DFT results

When a freestanding [10-10]-oriented nanowire, 0.46 nm in diameter, of Al<sub>3</sub>Ir [P6<sub>3</sub>/mmc] (8-atom Al<sub>6</sub>Ir<sub>2</sub> repeat unit) is calculated with PBEsol on rescaled r²SCAN geometries (remark: partly reconstructed from the ideal cut), the maximum atomic magnetic moment is 0.06 μB, the minimum local magnetic moment (negative if antiparallel to the largest) is 0.03 μB and the summed site magnetic moments Σm_i per 8-atom cell is 0.30 μB. When a freestanding [111]-oriented nanowire, 1.26 nm in diameter, of titanium(III) nitride (TiN) [Fm-3m] (96-atom Ti<sub>48</sub>N<sub>48</sub> repeat unit) is calculated with r2SCAN (remark: magnetic here, unlike the bulk, perhaps spuriously), the maximum atomic magnetic moment is 0.35 μB, the minimum local magnetic moment (negative if antiparallel to the largest) is -0.05 μB and the summed site magnetic moments Σm_i per 96-atom cell is 4.47 μB. We ran RPBE on rescaled PBEsol geometries on a freestanding 1.84 nm (110) film of cobalt metal (Co) [Fm-3m] (number of atomic layers N = 15) (remark: a lower magnetic state may have been missed) and found that its maximum atomic magnetic moment is 1.86 μB, its minimum local magnetic moment (negative if antiparallel to the largest) is 1.67 μB and its summed site magnetic moments Σm_i per 15-atom cell is 25.80 μB. When a free-standing 0.47 nm diameter [110] nanowire of Al3Ti [I4/mmm] (D022 structure, 6 atoms per repeat, as Al4Ti2) is calculated with PBEsol on rescaled r²SCAN geometries (remark: partly reconstructed from the ideal cut; another spin state competes), the maximum atomic magnetic moment is 1.21 μB, the minimum local magnetic moment (negative if antiparallel to the largest) is 0.00 μB and the summed site magnetic moments Σm_i per 6-atom cell is 2.52 μB. We ran r2SCAN on (111) cleavage through a layer of substitutional Ni on Ir sites in iridium (Ir) [Fm-3m] (3.91 Ni atoms/nm² (1 per 4 primitive surface cells), charge-neutral supercell, cleaved between atomic layers 2.22 Å apart) (remark: r2SCAN probably overstates the clean faces' magnetism) and found that its maximum atomic moment m<sub>max</sub> at a rigid cleavage opening of 0.25 Å is 1.10 μB, its maximum atomic moment m<sub>max</sub> at a rigid cleavage opening of 0.45 Å is 1.10 μB, its maximum atomic moment m<sub>max</sub> at a rigid cleavage opening of 0.65 Å is 1.09 μB, its maximum atomic moment m<sub>max</sub> at a rigid cleavage opening of 0.9 Å is 1.07 μB, its maximum atomic moment m<sub>max</sub> at a rigid cleavage opening of 1.4 Å is 1.05 μB and its maximum atomic moment m<sub>max</sub> at a rigid cleavage opening of 2.2 Å is 1.02 μB. When a free-standing 1.09 nm thick (112) film of NbP [I41md] (10 atomic layers, unlike faces with the top one Nb-terminated, with 3.4 Cl atoms/nm² adsorbed in an ordered layer on the top face) is calculated with RPBE on rescaled r²SCAN geometries (remark: functionals differ widely on its moments), the maximum atomic magnetic moment is 0.29 μB, the minimum local magnetic moment (negative if antiparallel to the largest) is -0.01 μB and the summed site magnetic moments Σm_i per 21-atom cell is 0.45 μB. We ran r2SCAN on a freestanding [111]-oriented nanowire, 0.74 nm in diameter, of AlMo<sub>3</sub> [Pm-3n] (24-atom Al<sub>6</sub>Mo<sub>18</sub> repeat unit) (remark: magnetic here, unlike the bulk, perhaps spuriously; functionals differ widely on its moments; another spin state competes; another spin state is nearly tied, and may conduct very differently) and found that its maximum atomic magnetic moment is 0.31 μB, its minimum local magnetic moment (negative if antiparallel to the largest) is -0.31 μB and its summed site magnetic moments Σm_i per 24-atom cell is 0.00 μB.